Calculated properties

Q: What does PBE0-D3(BJ)//ωB97X-D3(BJ) give for the reaction TaI$_{5}$(g) + SiHCl$_{3}$(g) → Ta(SiCl$_{3}$)I$_{4}$(g) + HI(g) (remark: not checked against measurements)?
A: The enthalpy barrier at 298 K with respect to the free reactants on the singlet potential energy surface is 93.9 kJ mol⁻¹.

Q: What does r²SCAN+rVV10//rev-vdW-DF2 give for the reaction HCHO* → HCO* + H* on Rh(111) precovered with 1.9 (EtCp) per nm² (1.57 nm² cell) (remark: not checked against measurements; the slab's lower magnetic state isn't used)?
A: The surface reaction energy ΔE, each adsorbate in its own cell is -0.74 eV.

Q: What does DFT-r2SCAN give for an O atom (bonded to 2 In and 1 Ga; 3.02 Å from the defect) at an O vacancy holding one H (charge +1; as H on metal; the missing O was bonded to 3 Ga; nearest metals Ga at 1.8 Å, Ga at 2.0 Å, Ga at 2.5 Å, Ga at 3.4 Å and In at 3.6 Å) in amorphous In-Ga-Zn oxide (In:Ga:Zn = 1:4:1) (remark: not checked against measurements; a learned potential made the glass; without the cell's charged background, about 0.2 eV higher per unit of positive charge; with the core hole its sign may differ)?
A: The initial-state chemical shift of the O 1s binding energy from its mean in the defect-free film is 0.11 eV and the O 1s BE shift (initial state only, same atom, defective minus pristine) is 0.19 eV.

Task: estimate the r²SCAN on HSE06 geometries result for silicon-site boron adjacent to carbon-site sulfur in 4H-SiC (4H polytype, charge 0, spin 1/2, on the hexagonal site of C and the hexagonal site of Si, about Cs symmetry, nucleus: S with 1 B at 2.09 Å and 3 Si at 2.18 to 2.23 Å, part of the defect, 2.23 Å from the atom with the most spin) (remark: the cell is far too small for this state; sensitive to the k-mesh).
Answer: ³³S nuclear quadrupole coupling constant 2.87 MHz and local spin population from Voronoi analysis 0.023 electrons

Task: estimate the TASK result for near-interface C_O plus F in an a-HfO$_{2}$/a-In$_{2}$O$_{3}$ stack (2.3 Å deep in a-In$_{2}$O$_{3}$, measured from interface 1) (remark: one site in one model; one charge is only metastable; the glass itself may hold the carrier; includes a wider rearrangement of the stack; an unsure charge correction; its depth differs with its charge; the same calculation in HSE06 missed its lab check).
Answer: thermodynamic transition level ε(+5/+3) relative to the valence band maximum of amorphous In$_{2}$O$_{3}$ 2.17 eV

Q: What does HSE06 on r²SCAN geometries give for an O atom (bonded to 2 In and 2 Zn; 3.11 Å from the defect) at interstitial H (charge -1; as a hydroxyl; nearest metals Zn at 2.4 Å, Zn at 2.4 Å, Zn at 2.5 Å, Zn at 2.8 Å and In at 2.9 Å) in amorphous mixed oxide of indium, gallium and zinc in the atomic proportions 1:1:2 (remark: such values missed their lab check; a learned potential made the glass; it may ionize in a larger cell; metals trap two of the electrons, and in HSE06 such forms are almost never as stable as charge +1; includes a lasting rearrangement of the glass)?
A: The ¹⁷O C_Q is 2.12 MHz.

Q: What does RPBE give for Zr at the (20$\bar{2}$1)[1$\bar{2}$10] symmetric tilt grain boundary of hcp Ru (areal solute density 1/0.72 nm⁻²) (remark: the same calculation in r2SCAN missed its lab check)?
A: The impurity segregation energy from substitutional solution in bulk ruthenium, energetically most favourable site (negative if bound) is -0.93 eV.

Q: What does HSE06 on r²SCAN geometries give for an O atom (bonded to 3 In; 3.27 Å from the defect) at interstitial H (charge -1; as a hydroxyl; nearest metals Zn at 2.4 Å, In at 2.5 Å, Zn at 2.6 Å, In at 2.8 Å and In at 3.1 Å) in amorphous indium zinc oxide with an atomic In:Zn ratio of 2:1 (remark: such values missed their lab check; a learned potential made the glass; metals trap two of the electrons, and in HSE06 such forms are almost never as stable as charge +1; includes a lasting rearrangement of the glass)?
A: The ¹⁷O C_Q is 4.55 MHz.

Task: estimate the harmonic transition-state theory on rev-vdW-DF2 result for the elementary step SiF$_{2}$CH$_{3}$(ad) → CH$_{3}$(ad) + SiF$_{2}$(ad) on HfSi(210) terminated by Si atoms (axis order b < c < a) (remark: this method missed its lab check on barriers).
Answer: 200 °C forward rate constant, log10(k/s⁻¹) 2.8, 300 °C forward rate constant, log10(k/s⁻¹) 4.6, 400 °C forward rate constant, log10(k/s⁻¹) 5.8 and log10(k$_{rev}$/s⁻¹) at 300 °C, per site at unit coverages 11.2

Q: What does RPBE//r²SCAN+rVV10 give for the reaction AsH2C(CH3)3(g) + CH3* → AsHC(CH3)3* + CH4(g) (exchange with a surface group; the molecule's H atom bonds to the surface group's C atom, and the rest of the molecule stays on the surface) at a surface In atom on otherwise clean InP(111)A (2×2) (next to an H-covered P atom, in-plane cell area 1.80 nm²) (remark: not checked against measurements)?
A: The activation barrier from the adsorbed state is 1.04 eV, the transition-state energy relative to the separated reactants is 1.02 eV and the reverse barrier height with respect to the products in their adsorbed state is 1.74 eV.

Task: estimate the r²SCAN on r²SCAN+rVV10 geometries result for a surface O atom (bonded to Hf, and to Sb of the adsorbate; accepting an H bond from O; level with the adsorbate-free surface's top heavy atom) beside the adsorbed product of the step O-H* + Sb(NMe2)3 → O-Sb(NMe2)2* + HNMe2 on hydroxylated monoclinic HfO$_{2}$ ($\bar{1}$11) facet with 2.3 terminal OH and 2.3 μ-OH groups per nm² (at a coverage of 0.76/nm²) (remark: the product may have lower forms).
Answer: Bader charge on O in the ground state -1.26 e

Q: What does r²SCAN with HSE06 band edges give for fluorine at an interstitial site in ordered In$_{0.25}$Al$_{0.75}$P (P$\bar{4}$3m) (atomically ordered alloy) (remark: a lower state may be missing; the host's gap may be too narrow)?
A: The trap level E$_{t}$ − E$_{v}$ (+1/-1) is 0.51 eV and the trap depth E$_{c}$ − E$_{t}$ (+1/-1) is 1.89 eV.

Task: estimate the DFT-r2SCAN result for a Zn atom (bonded to 4 O; 3.86 Å from the defect) at an O vacancy holding one H (charge +1; as H on metal; the missing O was bonded to 4 Zn; nearest metals Zn at 1.9 Å, Zn at 1.9 Å, Zn at 2.1 Å, Zn at 2.6 Å and Zn at 3.2 Å) in amorphous indium zinc oxide with an atomic In:Zn ratio of 1:5 (remark: not checked against measurements; a learned potential made the glass; without the cell's charged background, about 0.2 eV higher per unit of positive charge; with the core hole its sign may differ).
Answer: initial-state chemical shift of the Zn 1s binding energy from its mean in the defect-free film 0.23 eV and Zn 1s BE shift (initial state only, same atom, defective minus pristine) 0.08 eV

Task: estimate the ωB97X-D3(BJ) result for the initial complex formed between W(NH$_{2}$)Br$_{4}$ and NH$_{3}$ in the gas phase before protolytic cleavage to W(NH$_{2}$)$_{2}$Br$_{3}$ and HBr (spin doublet).
Answer: length of the W–Br bond that is cleaved in the reaction 2.46 Å, Mayer bond order for the tungsten–bromine bond that undergoes cleavage in the reaction 1.03, length of the H–N bond that is cleaved in the reaction 1.02 Å, Mayer bond order for the hydrogen–nitrogen bond that undergoes cleavage in the reaction 0.95, W-N bond distance (bond that forms during the reaction) 2.31 Å and W-N MBO (bond formed on reaction) 0.45

Q: What does B3LYP-D4/C-PCM with no outer waters give for [Zr(C$_{5}$HF$_{6}$O$_{2}$)(OH)$_{3}$(H$_{2}$O)] dissolved in water (distorted octahedral, singlet, ligand bound by 2 carbonyl O; ligand, in any protonation state: hexafluoroacetylacetonate)?
A: The O–H distance for the bond involving the most positive hydrogen atom is 0.971 Å, the ZPVE is 327.7 kJ mol⁻¹ and the ligancy of Zr is 6.

Q: What does DFT-HSE06 give for polar orthorhombic (Pca21) Hf0.5Zr0.5O2 with Sr on 6.25% of the cation sites and Nb on 12.5% of the cation sites (stress-free, one quasi-random Hf13Zr13Nb4Sr2O64 cell) (remark: not checked against measurements)?
A: The unit-cell edge length a is 5.283 Å, the b is 5.057 Å and the unit-cell dimension along the c axis is 5.111 Å.

Task: estimate the DFT-r2SCAN result for the •Si≡O3 defect near the interface of SiO$_{2}$ on Si-strained Si$_{0.75}$Ge$_{0.25}$(110) (4.3 Å into the amorphous SiO2 from interface 2, total charge 0, reaction: Si-H + NH3 → Si-NH2 + H2) (remark: one path at one site in one model; an end point may not be fully relaxed; may include a change elsewhere in the stack; more than one step, with one saddle converged; the path dips below its end; not checked against measurements).
Answer: back-reaction barrier, E$_{b}$,rev 1.55 eV

Q: What does PBEsol ΔSCF on r²SCAN+rVV10 geometries give for a Si atom (bonded to 2 H, and to 3 W of the surface) of intact adsorbed Si2H6 on pristine W(110) (at a coverage of 0.88/nm²) (remark: its lab check passed, but had no case like this; partly dissociated, with a bond stretched by over 18%; at best metastable, as a reacted form is lower)?
A: The Si 2p3/2 binding energy (referenced to the Fermi level, calibrated to one measured line) is 100.00 eV.

Q: What does HSE06-D3(BJ)//r²SCAN+rVV10 give for the reaction O-Y(MeCp)2* + H2O → O-Y(MeCp)(OH)* + MeCpH (co-reactant's ligand exchange; following O-H* + Y(MeCp)3 → O-Y(MeCp)2* + MeCpH; the grafted Y is bonded to one O and one OH of the surface) on α-cristobalite SiO$_{2}$(101) slab with 4.9 single Si–OH groups per square nanometer of surface (simulation box cross-sectional area: 1.63 nm2) (remark: not checked against measurements)?
A: The reaction energy with reactants and products at infinite separation is 0.72 eV, the reaction energy ΔE at the best site sampled, with reactants and products at infinite separation is -0.08 eV, the pre-desorption reaction energy E$_{rxn}$ (vs. separated reactants) is -0.39 eV and the energy cost of releasing the product molecule from the surface into the gas phase is 1.11 eV.

Task: estimate the DFT-HSE06 result for a substitutional gold impurity adjacent to a substitutional gallium impurity in diamond cubic Si (Fd$\bar{3}$m) (charge 0, spin 1, about C3v symmetry, nucleus: Si with 4 Si at 2.36 to 2.37 Å, 5.82 Å from the atom with the most spin, mean of 3 alike) (remark: the ground state is unsure).
Answer: local spin population from Voronoi analysis 0.020 electrons, local s-channel spin population (PAW-sphere projection) 0.001 electrons, l = 1 component of the spin population in the atom's PAW sphere 0.008 electrons and atomic d spin population ρ$_{d}$ (PAW sphere) 0.001 electrons

Task: estimate the DFT-HSE06 result for an interfacial N dangling bond backed by three Ga, with F added, in Al$_{2}$SiO$_{5}$/GaN(0001) (1.2 Å into the GaN from its (000$\bar{1}$) nitrogen-face interface with Al$_{2}$SiO$_{5}$ (interface 2)) (remark: one site in one model; the passivant doesn't stay bonded at the defect; the defect moves or rebonds away from this site; its depth differs with its charge).
Answer: net spin moment of the cell at charge -2 0.00 μ_B, minimum bond length at the F atom (F–Al bond), charge state -2 1.692 Å and Q(F) from IAO analysis, charge state -2 -0.59 e

Q: What does r²SCAN on HSE06 geometries give for hafnium-site yttrium adjacent to the oxygen vacancy in ordered Hf$_{0.5}$Zr$_{0.5}$O$_{2}$ (Pc) (polar orthorhombic phase, Hf and Zr in alternate (001) planes, charge 0, spin 1/2, on the O site with 2 Hf and 1 Zr at a mean 2.11 Å, about C1 symmetry, nucleus: Zr with 6 O at 2.03 to 2.22 Å, with the most spin) (remark: the isotropic part lacks core polarization; in a test radical the isotropic part was over 25% off the all-electron value)?
A: The axial hyperfine parameter b of ⁹¹Zr (defined by A∥ = a + 2b) is -12.3 MHz.

Q: What does DFT-r2SCAN give for the recoil ejection of Cl from the surface of GaN(0001), with three Cl for every four top Ga atoms (kick along the outward normal to the Cl atom, which has 1 Cl-Ga bond to the surface and is outermost, 1.05 nm² cell at 0 K) (remark: not checked against measurements)?
A: The energy to remove a neutral Cl atom to infinity without relaxation is 4.27 eV.

Q: What does r²SCAN+rVV10 give for the band of the antisymmetric C-H stretch of CH3 bonded to Al (4 modes per cell) at the reacting site before the step AlMe2* → AlMe* + Me* (earlier: AlMe3 monomer dissociates at its bond to Me) on a-InGaZnO$_{4}$, bare surface (computational cell 1.2 nm² in area) (remark: such values missed their lab check in r2SCAN+rVV10; one small patch, and a learned potential made the glass)?
A: The harmonic wave number of the lowest-energy mode in the band is 3028 cm⁻¹, the harmonic vibrational frequency of the band's highest mode is 3071 cm⁻¹, the harmonic infrared absorption frequency for surface-normal polarisation is 3065 cm⁻¹ and the harmonic wavenumber for an electric field parallel to the surface is 3060 cm⁻¹.

Q: What does DFT-r2SCAN give for chromium diffusion via vacancies in Nb$_{4}$N$_{3}$ (I4/mmm) (on the Nb sublattice, in a pair with one Nb vacancy) (remark: not checked against measurements)?
A: The solute–vacancy binding enthalpy at 0 K (positive when the pair is bound) is 0.12 eV.

Q: What does ωB97M-V/SMD//B3LYP-D4 give for the aqueous cleavage of the Sn-O bond of Sn(OH)3-OGa(OH)2(H2O) (a cluster model of an oxide of In, Ga, Zn or Sn, such as IGZO or ITO) by oxalic acid (explicit solvation by 3 further H2O, 1 mol dm⁻³ etchant, mechanism in which the metal first coordinates the new ligand) (remark: this method missed its lab check; rough, as its top isn't a saddle; the metal has fewer neighbors than in many solids, so may react far more easily than its film; the metal may hold too few waters; ωB97M-V's barriers on metals are below measured ones; forms with a further bridge, which can be much lower, were left out)?
A: The gas-phase electronic contribution to the activation free energy at 25 °C is -58.0 kJ mol⁻¹, the implicit solvation contribution to the free energy barrier at 25 °C is 108.4 kJ mol⁻¹, the zero-point energy contribution to the Gibbs free energy of activation at 25 °C is 2.2 kJ mol⁻¹ and the entropic contribution (−TΔS‡) to the Gibbs free energy of activation at 25 °C is 3.9 kJ mol⁻¹.

Q: What does r²SCAN+rVV10 give for a wurtzite AlN(0001) capacitor with short-circuited Pt(111) electrodes (8 cation planes thick, fcc Pt strained to fit the film, abrupt single-domain model, with 1 N added for each outermost cation at its top interface, polarized toward the top interface, planes counted from the interface that the polarization points away from) (remark: not checked against measurements; an electrode reconstructed)?
A: The layer-resolved density of states at E$_{F}$ for cation layer 7 is 0.00061 per eV per cation and the layer-resolved density of states at E$_{F}$ for cation layer 8 is 0.0045 per eV per cation.

Q: What does HISS give for a regular C-C bond with added H near the interface of SiO$_{2}$ on the polar faces of 4H-SiC (model 4) (interface 1 (SiO$_{2}$ on the silicon face, (0001), of 4H-SiC), 1.1 Å into the 4H-SiC) (remark: one site in one model; not checked against measurements)?
A: The energy gain on capture of a free H atom (positive if bound) without change of the charge state 0 is 1.58 eV, the energy gain on capture of a free H atom (positive if bound) without change of the charge state -1 is 3.58 eV, the E$_{bind}$(H) (isolated-atom reference, exothermic positive, E$_{F}$ at midgap of 4H-SiC) is 1.58 eV and the energy released on binding a free H atom with the Fermi level at the bottom of the 4H-SiC conduction band is 2.58 eV.

Task: estimate the r²SCAN+rVV10//rev-vdW-DF2 result for c-CH$_{2}$CH$_{2}$CH$_{2}$CH$_{2}$CH$_{2}$CH$_{2}$CH$_{2}$CH/Ir(100) (remark: the same calculation in rev-vdW-DF2 missed its lab check).
Answer: formation energy (reference species: CH$_{4}$(g), H$_{2}$(g)) 5.43 eV

Task: estimate the r²SCAN on HSE06 geometries result for silicon-site rhenium in zinc-blende Si$_{0.5}$Ge$_{0.5}$ (an ordered alloy, charge 0, spin 1/2, about D2d symmetry, nucleus: Si with 4 Ge at 2.40 to 2.41 Å, 3.94 Å from the atom with the most spin, mean of 4 alike).
Answer: local spin population from Voronoi analysis -0.005 electrons

Task: estimate the r²SCAN molecular dynamics result for one impact of a neutral 50 eV Ar atom on bare Cu(111) surface (projectile launched 30° from the normal, aimed to miss one top-layer copper atom by 0.44 Å and another by 1.77 Å, 0 K substrate, depths taken from the highest host atom, negative above it) (remark: one trajectory, not a mean).
Answer: ΔE$_{pot}$(t = 0.8 fs) -0.03 eV, ΔE$_{pot}$(t = 5 fs) -0.02 eV, ΔE$_{pot}$(t = 9.2 fs) 0.11 eV, ΔE$_{pot}$(t = 13.4 fs) 0.69 eV, ΔE$_{pot}$(t = 17.7 fs) 4.15 eV and ΔE$_{pot}$(t = 22.5 fs) 27.60 eV

Q: What does DD-RSH-CAM give for oxygen-site boron in corundum (Al$_{2}$O$_{3}$) (remark: a charge may not be stable; the host's gap may be too wide)?
A: The trap level E$_{t}$ − E$_{v}$ (+4/+3) is 3.75 eV and the trap depth E$_{c}$ − E$_{t}$ (+4/+3) is 6.24 eV.